Computed values

We ran r2SCAN+rVV10 on a slab model of the orthorhombic Pca21 Hf0.5Zr0.5O2 (010) surface (free-standing, 6 cation layers) (polar axis c, Hf and Zr in alternate planes, 2×1 cell, bare, doped with 1 Ge for Hf per 53 Å² cell, dopants in the second cation layer) (remark: this method missed its lab check) and found that its E(Ge at site) − E(Ge at mid-film), negative if favorable is -0.458 eV per Ge. We ran r2SCAN+rVV10 on the 6-cation-layer rutile (P42/mnm) TiO2(110) slab in vacuum (2×1 cell, bare, doped with 1 Ge for Ti per 38 Å² cell, dopants in the outermost cation layer) (remark: this method missed its lab check) and found that its E(Ge at site) − E(Ge at mid-film), negative if favorable is -0.062 eV per Ge.